Calculated properties

Crystal & Space group & Functional & V/N [Å3/atom] \\
\hline
tetragonal Fe$_{7}$PtN & I$\bar{4}$m2 & r2SCAN & 11.9 \\
MnAlSi & I4mm & PBE & 12.2 \\
RbCdAs & Cmcm & HSEsol & 31.5 \\
monoclinic TlHg$_{3}$O$_{2}$F$_{3}$ & Pc & r²SCAN+rVV10 & 16.2 \\